Calculated properties

Formula; Symmetry; System; Method; Remark; Result
In3Sc2YN6; P4/mmm; neutral point defect V_Sc, supercell size: 48 atoms; r²SCAN; doubtful: the moment doesn't fit the electron count, so bands are partly filled on this k-mesh; "net spin moment of the cell 2.556 μB; largest spin moment on one atom 0.233 μB"
NbTiCN; C2/m; (001)-oriented surface, slab thickness = 15.5 Å; r2SCAN+rVV10; -; density of states within about 0.2 eV of the Fermi level 0.370 states/eV per atom